Simulation summary

Q: What does harmonic transition-state theory on rev-vdW-DF2 give for the reaction of adsorbed IrH(PF3)4 with adsorbed H to give adsorbed Ir(PF3)4 and H2 on silicon-terminated IrSi(011) (lattice constants b < a < c) (remark: this method missed its lab check on barriers)?
A: The log10(kf/s⁻¹) at 200 °C, per site at unit coverages is 3.0, the log10(kf/s⁻¹) at 300 °C, per site at unit coverages is 4.8, the log10(kf/s⁻¹) at 400 °C, per site at unit coverages is 6.0 and the base-10 logarithm of the per-site reverse rate constant in s⁻¹ at 300 °C and unit coverages is 3.5.

Q: What does harmonic transition-state theory on optB88-vdW//rev-vdW-DF2 give for the reaction IrO(EtCp)* → Ir(EtCp)* + O* on Ir(211) (remark: the same calculation in rev-vdW-DF2 missed its lab check on barriers)?
A: The log10 k_fwd (s⁻¹) at 200 °C is 9.3, the log10 k_fwd (s⁻¹) at 300 °C is 9.9, the log10 k_fwd (s⁻¹) at 400 °C is 10.3 and the base-10 logarithm of the per-site reverse rate constant in s⁻¹ at 300 °C and unit coverages is 1.7.

Task: estimate the harmonic transition-state theory on r²SCAN+rVV10//rev-vdW-DF2 result for *CH3CH2C → *CH3CHC + *H over Pt(111) (remark: the same calculation in rev-vdW-DF2 missed its lab check on barriers).
Answer: log10 k_fwd (s⁻¹) at 200 °C 4.8, log10 k_fwd (s⁻¹) at 300 °C 6.2, log10 k_fwd (s⁻¹) at 400 °C 7.2 and base-10 logarithm of the per-site reverse rate constant in s⁻¹ at 300 °C and unit coverages 5.6

Task: estimate the harmonic transition-state theory on RPBE//rev-vdW-DF2 result for SiClI3* ⟶ SiClI2* + I* at the Si-terminated (011) facet of RhSi (MnP structure type, lattice constants b < a < c) (remark: a reactant or product has no intact minimum; further bonds break past the saddle; the reactant is unbound in this method, so this means little).
Answer: log10 k_fwd (s⁻¹) at 200 °C 13.0, log10 k_fwd (s⁻¹) at 300 °C 13.1 and log10 k_fwd (s⁻¹) at 400 °C 13.1

Task: estimate the harmonic transition-state theory on optB88-vdW//rev-vdW-DF2 result for the step in which adsorbed MoO2(CH3)Br and adsorbed H react to give adsorbed MoO2Br and adsorbed CH4 on Mo(111) (remark: the same calculation in rev-vdW-DF2 missed its lab check on barriers).
Answer: log10(kf/s⁻¹) at 200 °C, per site at unit coverages 4.1, log10(kf/s⁻¹) at 300 °C, per site at unit coverages 5.8, log10(kf/s⁻¹) at 400 °C, per site at unit coverages 7.0 and base-10 logarithm of the per-site reverse rate constant in s⁻¹ at 300 °C and unit coverages 4.3

Q: What does harmonic transition-state theory on rev-vdW-DF2 give for iodine transfer from SiI3* to the Sc/Si-terminated ScSi(010) surface (c < a < b axis convention) to give SiI2* and I* (remark: this method missed its lab check on barriers; the program warned about an electronic state; the saddle is mainly another motion than the bond's breaking; a reactant or product has no intact minimum; further bonds break past the saddle)?
A: The log10 k_fwd (s⁻¹) at 200 °C is 9.7, the log10 k_fwd (s⁻¹) at 300 °C is 10.2 and the log10 k_fwd (s⁻¹) at 400 °C is 10.5.

Task: estimate the harmonic transition-state theory on optB88-vdW//rev-vdW-DF2 result for the step in which adsorbed CH3CH and adsorbed O react to give adsorbed CH2CH and adsorbed OH on Ru(10-15) (remark: the same calculation in rev-vdW-DF2 missed its lab check on barriers).
Answer: log10(kf/s⁻¹) at 200 °C, per site at unit coverages -3.8, log10(kf/s⁻¹) at 300 °C, per site at unit coverages -1.1, log10(kf/s⁻¹) at 400 °C, per site at unit coverages 0.9 and base-10 logarithm of the per-site reverse rate constant in s⁻¹ at 300 °C and unit coverages 0.6

Task: estimate the harmonic transition-state theory on r²SCAN+rVV10//rev-vdW-DF2 result for the reaction Rh(chd)* → Rh(cyclo[CH2CHCHCHCHCH])* + H* on Rh(211) (chd: 1,3-cyclohexadiene) (remark: the same calculation in rev-vdW-DF2 missed its lab check on barriers; the slab's lower magnetic state isn't used).
Answer: log10 k_fwd (s⁻¹) at 200 °C 10.9, log10 k_fwd (s⁻¹) at 300 °C 11.2, log10 k_fwd (s⁻¹) at 400 °C 11.5 and base-10 logarithm of the per-site reverse rate constant in s⁻¹ at 300 °C and unit coverages 5.7

Q: What does harmonic transition-state theory on optB88-vdW//rev-vdW-DF2 give for the decomposition SiHCl2* → SiCl2* + H* over Si-terminated PtSi(011), indexed with b < a < c (remark: the same calculation in rev-vdW-DF2 missed its lab check on barriers)?
A: The log10 k_fwd (s⁻¹) at 200 °C is 7.0, the log10 k_fwd (s⁻¹) at 300 °C is 8.0, the log10 k_fwd (s⁻¹) at 400 °C is 8.7 and the base-10 logarithm of the per-site reverse rate constant in s⁻¹ at 300 °C and unit coverages is 5.8.

Q: What does harmonic transition-state theory on RPBE//rev-vdW-DF2 give for *CH2 → *CH + *H over W(110)?
A: The log10 k_fwd (s⁻¹) at 200 °C is 12.2, the log10 k_fwd (s⁻¹) at 300 °C is 12.3, the log10 k_fwd (s⁻¹) at 400 °C is 12.5 and the base-10 logarithm of the per-site reverse rate constant in s⁻¹ at 300 °C and unit coverages is 3.8.

Q: What does harmonic transition-state theory on RPBE//rev-vdW-DF2 give for CH2CH* → CH2C* + H* on Al/Rh-terminated RhAl(110)?
A: The log10 k_fwd (s⁻¹) at 200 °C is 7.6, the log10 k_fwd (s⁻¹) at 300 °C is 8.6, the log10 k_fwd (s⁻¹) at 400 °C is 9.3 and the base-10 logarithm of the per-site reverse rate constant in s⁻¹ at 300 °C and unit coverages is 9.6.

Task: estimate the harmonic transition-state theory on RPBE//rev-vdW-DF2 result for the reaction TaI2* + H* → TaI* + HI* on Al-terminated Al3Ta(110) (remark: no saddle, and the path may rise further).
Answer: log10(kf/s⁻¹) at 200 °C, per site at unit coverages -6.6, log10(kf/s⁻¹) at 300 °C, per site at unit coverages -3.1, log10(kf/s⁻¹) at 400 °C, per site at unit coverages -0.7 and base-10 logarithm of the per-site reverse rate constant in s⁻¹ at 300 °C and unit coverages 11.5